First-principles data

NaCu₅As₂S₈ (space group Pm, #6) by r2SCAN -> net magnetization 0.0 μB/atom
zirconium digermanide (space group Cmcm, #63), (131)-oriented surface by r2SCAN -> surface energy σ 1.3 J m⁻²